Relaxed structures from a DFT study of Ti on Si's site at the C core of the 90° Shockley partial in SiC (F-43m)

They can include metastable forms and reference structures, such as a clean host or a free molecule. Learned potentials proposed many of the starting structures, and made any amorphous part.

The defect in the dipole's cell (C288Si287Ti, charge -1, net moment 1 μB), relaxed in r2SCAN:
576
Lattice="15.0888 -15.1411 0.0158 16.9147 15.1411 -0.0209 0 0 12.3218" pbc="T T T"
C 15.711 -12.926 0.021
Si 17.459 -12.288 0.019
C 12.063 -10.404 0.017
C 17.395 -10.402 0.011
Si 13.841 -9.774 0.015
C 8.448 -7.87 0.018
C 13.826 -7.878 0.009
Si 15.609 -7.253 0.006
Si 10.245 -7.232 0.007
C 15.642 -5.363 0.003
Si 22.667 -4.828 0.006
Si 6.6 -4.693 0.014
C 27.806 -2.875 0.036
C 6.524 -2.803 0.01
Si 2.87 -2.196 0.019
Si 14.035 -2.194 -0.001
C 2.616 -0.309 0.042
C 14.297 -0.311 0
C 29.323 -0.322 0.004
Si 0.809 0.322 0.019
Si 27.483 0.282 0.031
Si 6.052 0.36 0.021
C 27.272 2.19 0.015
Si 23.583 2.751 0.037
Si 29.046 2.835 0.005
Si 12.828 2.902 -0.004
C 18.16 4.731 -0.004
C 23.563 4.69 0.01
C 12.869 4.769 0.001
Si 19.96 5.346 0
Si 25.363 5.342 0.007
Si 14.631 5.383 -0.002
C 9.338 7.241 -0.009
C 19.97 7.249 0.001
C 14.634 7.262 0.004
Si 11.097 7.866 0.015
Si 16.399 7.892 0
Si 21.759 7.886 0.006
C 11.064 9.734 0.039
C 16.359 9.779 0.002
C 21.731 9.789 -0.001
Si 12.805 10.389 0.016
Si 18.124 10.41 -0.002
C 18.026 12.299 -0.004
Si 14.441 12.929 0.005
Si 24.402 -2.357 0.077
C 24.42 -0.545 0.126
Si 10.916 0.503 0.136
Si 8.817 0.506 1.166
C 9.409 -2.729 1.45
C 20.033 -10.372 1.531
C 16.49 -7.887 1.546
C 21.775 -7.889 1.533
Si 18.258 -7.257 1.542
Si 23.546 -7.293 1.545
C 18.283 -5.38 1.54
C 12.969 -5.344 1.548
Si 20.057 -4.769 1.539
Si 9.367 -4.657 1.51
Si 14.773 -4.725 1.544
C 20.134 -2.896 1.532
C 14.879 -2.833 1.544
Si 21.914 -2.303 1.542
Si 16.7 -2.203 1.533
Si 11.339 -2.148 1.525
C 22.216 -0.47 1.493
C 16.946 -0.318 1.519
Si 18.789 0.301 1.49
Si 30.174 0.318 1.541
C 3.263 2.227 1.54
C 13.651 2.223 1.536
C 18.979 2.194 1.518
C 8.452 2.318 1.466
Si 20.826 2.783 1.519
Si 4.985 2.901 1.52
Si 10.204 2.948 1.522
Si 15.432 2.852 1.534
C 15.498 4.74 1.537
C 20.86 4.699 1.533
C 26.28 4.713 1.546
C 10.222 4.796 1.534
Si 6.699 5.398 1.506
Si 11.99 5.388 1.538
Si 17.28 5.368 1.535
C 11.986 7.252 1.548
C 17.291 7.261 1.539
C 22.673 7.252 1.546
Si 13.744 7.886 1.543
Si 19.073 7.889 1.539
C 13.705 9.763 1.548
C 19.04 9.787 1.539
Si 15.454 10.405 1.541
Si 20.819 10.43 1.538
C 15.361 12.29 1.537
Si 17.102 12.934 1.534
C 16.891 14.825 1.533
C 13.057 -12.926 1.564
Si 14.817 -12.294 1.562
C 14.743 -10.403 1.555
Si 11.152 -9.778 1.559
Si 16.508 -9.773 1.551
C 11.142 -7.866 1.551
Si 7.548 -7.227 1.561
Si 12.937 -7.243 1.55
C 23.531 -5.448 1.55
C 7.55 -5.293 1.55
Si 25.267 -4.79 1.608
C 3.823 -2.813 1.562
Si 26.92 -2.232 1.591
Si 5.608 -2.145 1.573
C 26.701 -0.387 1.576
C 5.338 -0.258 1.618
C 11.758 -0.296 1.587
Si 3.481 0.342 1.572
Si 13.504 0.331 1.554
C 24.496 2.212 1.597
Si 26.323 2.787 1.562
Si 22.669 5.321 1.556
C 25.206 -2.913 1.672
Ti 24.449 0.174 1.877
C 9.094 -0.275 2.894
Si 8.601 -2.102 3.023
C 19.572 -0.341 3.044
Si 21.424 0.233 2.991
Si 7.582 2.946 3.015
C 7.583 4.798 3.041
C 15.719 -12.925 3.102
Si 17.467 -12.288 3.1
C 12.068 -10.402 3.099
C 17.398 -10.405 3.091
Si 13.844 -9.773 3.095
Si 19.151 -9.765 3.082
C 8.447 -7.873 3.1
C 13.829 -7.878 3.09
C 19.13 -7.896 3.081
Si 15.61 -7.253 3.086
Si 20.893 -7.283 3.077
Si 10.24 -7.222 3.087
C 15.644 -5.364 3.083
C 20.894 -5.431 3.08
C 10.257 -5.295 3.073
Si 22.659 -4.858 3.09
Si 12.081 -4.698 3.087
Si 17.429 -4.736 3.079
Si 6.651 -4.636 3.096
C 22.648 -3.045 3.094
C 17.531 -2.85 3.074
C 27.838 -2.887 3.106
C 12.164 -2.801 3.095
C 6.645 -2.668 3.096
Si 2.864 -2.198 3.096
Si 14.025 -2.187 3.086
Si 19.327 -2.227 3.066
C 2.627 -0.307 3.097
C 14.298 -0.305 3.105
C 29.358 -0.32 3.086
Si 0.826 0.323 3.087
Si 10.867 0.349 3.089
Si 16.11 0.324 3.075
Si 27.522 0.294 3.064
C 21.699 2.14 3.074
C 11.018 2.239 3.057
C 16.292 2.213 3.069
C 27.283 2.197 3.097
C 5.826 2.349 3.072
Si 23.573 2.732 3.148
Si 18.1 2.837 3.06
Si 29.055 2.84 3.085
Si 12.794 2.859 3.07
C 12.848 4.74 3.076
C 18.165 4.734 3.07
C 23.563 4.677 3.117
Si 25.365 5.338 3.088
Si 9.345 5.4 3.069
Si 14.621 5.368 3.076
Si 19.966 5.351 3.071
C 9.339 7.252 3.076
C 14.627 7.251 3.08
C 19.98 7.261 3.076
Si 11.102 7.863 3.088
Si 16.395 7.886 3.079
Si 21.774 7.903 3.082
C 11.08 9.721 3.106
C 16.356 9.774 3.08
C 21.762 9.829 3.077
Si 12.818 10.381 3.091
Si 18.121 10.408 3.078
C 18.023 12.297 3.075
Si 14.463 12.929 3.078
Si 6.015 0.499 3.22
Si 24.312 -2.345 3.298
C 23.791 -0.597 3.913
Si 8.108 0.509 4.253
C 22.269 -0.526 4.446
C 8.442 2.318 4.55
C 13.058 -12.928 4.649
Si 14.819 -12.295 4.645
C 14.743 -10.404 4.637
C 20.032 -10.368 4.632
Si 11.156 -9.774 4.637
Si 16.509 -9.773 4.632
C 11.143 -7.865 4.628
C 16.489 -7.888 4.627
C 21.778 -7.887 4.617
Si 18.258 -7.258 4.621
Si 23.548 -7.288 4.633
Si 7.545 -7.229 4.638
Si 12.937 -7.244 4.628
C 18.28 -5.383 4.621
C 23.545 -5.439 4.638
C 7.548 -5.297 4.636
C 12.97 -5.348 4.623
Si 20.053 -4.776 4.617
Si 9.364 -4.659 4.625
Si 14.773 -4.727 4.622
C 20.115 -2.909 4.617
C 3.805 -2.832 4.63
C 14.881 -2.839 4.62
C 9.401 -2.731 4.621
Si 21.882 -2.344 4.614
Si 26.962 -2.267 4.642
Si 11.295 -2.151 4.65
Si 16.695 -2.204 4.612
Si 5.573 -2.145 4.633
C 26.759 -0.373 4.596
C 16.937 -0.319 4.609
Si 13.44 0.343 4.641
Si 18.749 0.309 4.579
Si 30.196 0.317 4.619
C 3.257 2.227 4.63
C 13.64 2.225 4.614
C 18.959 2.201 4.601
Si 15.429 2.849 4.609
Si 20.795 2.805 4.595
Si 26.357 2.813 4.649
Si 4.981 2.906 4.624
Si 10.198 2.901 4.595
C 15.495 4.738 4.615
C 20.848 4.714 4.614
C 26.287 4.721 4.629
C 10.218 4.766 4.604
Si 22.656 5.335 4.634
Si 6.701 5.396 4.592
Si 11.985 5.376 4.617
Si 17.279 5.365 4.612
C 11.984 7.243 4.626
C 17.289 7.257 4.617
C 22.667 7.259 4.626
Si 13.745 7.876 4.622
Si 19.071 7.884 4.617
C 13.71 9.75 4.626
C 19.035 9.779 4.617
Si 15.458 10.4 4.622
Si 20.813 10.421 4.617
C 15.37 12.287 4.619
Si 17.111 12.933 4.618
C 16.918 14.826 4.616
Si 25.303 -4.83 4.675
C 25.292 -2.992 4.727
C 5.165 -0.284 4.688
C 11.577 -0.267 4.692
Si 3.42 0.333 4.657
C 24.579 2.137 4.726
Si 24.994 0.239 4.988
C 7.826 -0.284 5.964
Si 21.471 0.243 6.023
Si 19.321 -2.226 6.142
Si 8.318 -2.137 6.096
C 19.603 -0.343 6.091
Si 16.095 0.323 6.142
Si 27.57 0.263 6.13
C 16.283 2.213 6.15
C 21.688 2.15 6.119
C 5.877 2.253 6.149
Si 18.089 2.839 6.141
Si 7.591 2.931 6.103
C 7.582 4.785 6.126
Si 9.347 5.383 6.144
C 15.718 -12.925 6.188
Si 17.464 -12.285 6.182
C 12.059 -10.41 6.18
C 17.399 -10.398 6.173
Si 13.84 -9.776 6.177
Si 19.151 -9.745 6.164
C 8.443 -7.876 6.18
C 13.824 -7.88 6.171
C 19.137 -7.874 6.162
Si 15.608 -7.254 6.167
Si 20.907 -7.259 6.158
Si 10.241 -7.237 6.168
C 15.64 -5.364 6.164
C 20.925 -5.389 6.16
C 10.27 -5.324 6.153
Si 22.701 -4.793 6.174
Si 6.599 -4.693 6.175
Si 12.088 -4.712 6.162
Si 17.427 -4.736 6.159
C 22.753 -2.914 6.171
C 27.845 -2.912 6.182
C 6.523 -2.802 6.171
C 12.192 -2.821 6.16
C 17.525 -2.848 6.156
Si 2.873 -2.197 6.183
Si 14.031 -2.195 6.159
C 2.625 -0.309 6.209
C 14.293 -0.312 6.159
C 29.371 -0.335 6.16
Si 0.824 0.322 6.191
Si 6.052 0.359 6.183
C 27.278 2.162 6.186
C 11.075 2.346 6.15
Si 23.545 2.754 6.199
Si 29.051 2.833 6.173
Si 12.829 2.901 6.155
C 18.157 4.732 6.153
C 23.551 4.685 6.176
C 12.869 4.768 6.159
Si 19.957 5.349 6.154
Si 25.354 5.334 6.166
Si 14.632 5.382 6.158
C 9.342 7.234 6.152
C 14.634 7.26 6.163
C 19.968 7.251 6.159
Si 11.105 7.849 6.173
Si 16.4 7.889 6.16
Si 21.757 7.887 6.163
C 11.082 9.706 6.199
C 16.36 9.776 6.163
C 21.729 9.79 6.159
Si 12.823 10.36 6.169
Si 18.125 10.408 6.16
C 18.03 12.297 6.16
Si 14.469 12.911 6.162
Si 24.523 -2.317 6.299
Si 10.917 0.501 6.296
C 25.08 -0.502 6.782
Si 8.817 0.504 7.327
C 26.589 -0.49 7.529
C 9.409 -2.73 7.611
C 22.132 -0.388 7.603
Si 18.75 0.308 7.648
C 8.453 2.316 7.627
C 13.059 -12.932 7.727
Si 14.818 -12.295 7.725
C 14.741 -10.405 7.716
C 20.033 -10.372 7.693
Si 11.132 -9.802 7.719
Si 16.508 -9.772 7.712
C 11.13 -7.883 7.711
C 16.49 -7.886 7.707
C 21.776 -7.89 7.694
Si 12.929 -7.252 7.711
Si 18.261 -7.253 7.702
Si 23.547 -7.302 7.703
Si 7.545 -7.228 7.721
C 23.54 -5.459 7.708
C 12.963 -5.35 7.709
C 18.287 -5.373 7.699
C 7.549 -5.294 7.711
Si 20.062 -4.759 7.697
Si 9.366 -4.658 7.671
Si 14.768 -4.729 7.705
C 20.137 -2.876 7.686
C 3.823 -2.814 7.725
C 14.871 -2.836 7.705
Si 21.912 -2.28 7.689
Si 26.957 -2.329 7.728
Si 16.688 -2.205 7.694
Si 5.608 -2.145 7.735
Si 11.338 -2.149 7.687
C 11.759 -0.297 7.748
C 16.927 -0.318 7.681
Si 3.484 0.342 7.738
Si 13.504 0.331 7.716
Si 30.172 0.313 7.705
C 3.265 2.227 7.704
C 13.652 2.223 7.697
C 18.961 2.197 7.679
Si 26.268 2.726 7.717
Si 20.799 2.798 7.678
Si 4.986 2.901 7.682
Si 10.204 2.945 7.683
Si 15.432 2.851 7.696
C 15.498 4.74 7.699
C 20.849 4.707 7.694
C 26.245 4.67 7.703
C 10.223 4.791 7.695
Si 22.656 5.331 7.715
Si 6.699 5.397 7.667
Si 11.992 5.381 7.7
Si 17.28 5.367 7.697
C 11.99 7.24 7.711
C 17.29 7.259 7.702
C 22.667 7.256 7.705
Si 13.746 7.878 7.707
Si 19.072 7.888 7.701
C 13.709 9.754 7.715
C 19.039 9.785 7.702
Si 15.457 10.399 7.706
Si 20.819 10.43 7.7
C 15.365 12.284 7.705
Si 17.104 12.931 7.701
C 16.889 14.822 7.701
Si 25.288 -4.844 7.77
C 25.259 -3.007 7.844
C 5.339 -0.258 7.782
C 24.375 2.111 7.785
Si 23.879 0.231 7.958
C 9.094 -0.276 9.055
Si 19.151 -9.765 9.243
C 13.823 -7.886 9.249
C 19.129 -7.894 9.241
Si 15.606 -7.257 9.246
Si 20.893 -7.282 9.236
Si 10.237 -7.227 9.248
C 15.641 -5.367 9.242
C 20.896 -5.427 9.236
C 10.256 -5.298 9.234
Si 22.662 -4.859 9.237
Si 12.079 -4.701 9.248
Si 17.426 -4.737 9.238
C 22.663 -3.038 9.22
C 17.525 -2.851 9.232
Si 14.023 -2.189 9.249
Si 19.316 -2.228 9.224
Si 8.601 -2.102 9.184
C 19.537 -0.34 9.202
C 29.271 -0.332 9.207
Si 16.108 0.324 9.244
Si 21.334 0.256 9.151
Si 27.395 0.266 9.176
C 11.019 2.238 9.219
C 16.29 2.213 9.234
C 21.661 2.15 9.238
C 27.247 2.168 9.236
C 5.827 2.348 9.233
Si 18.097 2.837 9.229
Si 29.034 2.821 9.235
Si 7.582 2.943 9.176
Si 12.795 2.857 9.234
C 12.849 4.738 9.241
C 18.164 4.733 9.235
C 7.582 4.795 9.201
Si 25.353 5.332 9.247
Si 9.345 5.394 9.229
Si 14.621 5.368 9.24
Si 19.964 5.351 9.239
C 9.339 7.243 9.235
C 14.626 7.251 9.247
C 19.979 7.261 9.24
Si 16.395 7.885 9.244
Si 21.772 7.905 9.244
C 16.354 9.773 9.247
C 21.761 9.83 9.239
Si 18.12 10.406 9.242
C 18.02 12.296 9.24
Si 14.45 12.92 9.239
C 15.718 -12.927 9.264
Si 17.467 -12.289 9.262
C 12.053 -10.418 9.257
C 17.397 -10.405 9.251
Si 13.835 -9.781 9.254
C 8.443 -7.878 9.258
Si 6.651 -4.636 9.257
C 27.831 -2.894 9.283
C 12.162 -2.803 9.256
C 6.645 -2.668 9.257
Si 2.862 -2.199 9.26
C 2.622 -0.308 9.261
C 14.297 -0.305 9.27
Si 0.818 0.322 9.253
Si 10.868 0.348 9.251
Si 23.531 2.77 9.31
C 23.546 4.692 9.272
Si 11.106 7.846 9.255
C 11.085 9.693 9.278
Si 12.815 10.367 9.261
Si 24.344 -2.356 9.368
Si 6.016 0.498 9.383
C 23.82 -0.522 9.713
Si 8.109 0.509 10.414
C 22.305 -0.529 10.508
Si 21.891 -2.354 10.742
C 8.442 2.318 10.711
C 13.041 -12.932 10.798
Si 14.809 -12.301 10.8
C 14.737 -10.409 10.795
C 20.03 -10.37 10.792
Si 11.153 -9.776 10.797
Si 16.504 -9.776 10.791
C 11.142 -7.867 10.787
C 16.486 -7.89 10.787
C 21.774 -7.892 10.776
Si 18.255 -7.26 10.781
Si 23.543 -7.295 10.788
Si 7.545 -7.228 10.799
Si 12.936 -7.245 10.788
C 18.278 -5.383 10.778
C 23.532 -5.449 10.79
C 7.549 -5.297 10.796
C 12.971 -5.349 10.783
Si 20.051 -4.777 10.774
Si 25.284 -4.83 10.823
Si 9.364 -4.659 10.786
Si 14.774 -4.728 10.783
C 20.118 -2.904 10.762
C 3.805 -2.833 10.792
C 14.883 -2.839 10.781
C 9.402 -2.731 10.782
Si 26.919 -2.255 10.814
Si 11.295 -2.151 10.812
Si 16.699 -2.205 10.777
Si 5.573 -2.146 10.795
C 26.691 -0.36 10.77
C 5.164 -0.284 10.849
C 16.944 -0.32 10.777
Si 3.419 0.333 10.817
Si 13.44 0.343 10.806
Si 18.758 0.307 10.763
Si 30.131 0.313 10.771
C 3.256 2.226 10.791
C 13.64 2.224 10.778
C 18.961 2.199 10.772
C 24.556 2.162 10.834
Si 15.43 2.848 10.774
Si 20.797 2.8 10.779
Si 26.342 2.815 10.798
Si 4.981 2.905 10.785
Si 10.198 2.902 10.757
C 15.496 4.737 10.779
C 20.849 4.71 10.783
C 26.284 4.721 10.784
C 10.218 4.766 10.766
Si 22.655 5.342 10.801
Si 6.699 5.393 10.751
Si 11.985 5.376 10.784
Si 17.28 5.364 10.777
C 11.983 7.242 10.796
C 17.29 7.256 10.781
C 22.666 7.263 10.788
Si 13.742 7.88 10.79
Si 19.072 7.883 10.781
C 13.703 9.757 10.799
C 19.036 9.779 10.78
Si 15.452 10.405 10.787
Si 20.813 10.42 10.779
C 15.355 12.294 10.785
Si 17.098 12.934 10.779
C 16.878 14.827 10.767
C 25.245 -2.988 10.856
C 11.577 -0.267 10.854
Si 24.89 0.277 10.928
C 7.827 -0.284 12.125
Si 21.597 0.215 12.222
Si 19.146 -9.751 12.324
C 19.129 -7.883 12.322
Si 20.896 -7.273 12.317
C 20.902 -5.414 12.318
C 10.273 -5.32 12.313
Si 12.091 -4.71 12.324
Si 17.43 -4.736 12.321
C 22.679 -2.985 12.315
C 12.195 -2.819 12.321
C 17.536 -2.849 12.315
Si 19.341 -2.227 12.306
Si 8.319 -2.137 12.257
C 19.657 -0.348 12.255
Si 16.103 0.323 12.309
C 21.73 2.134 12.29
C 16.286 2.212 12.314
C 5.877 2.254 12.309
C 11.075 2.348 12.312
Si 18.094 2.837 12.311
Si 7.591 2.932 12.263
C 7.581 4.786 12.287
Si 9.346 5.387 12.305
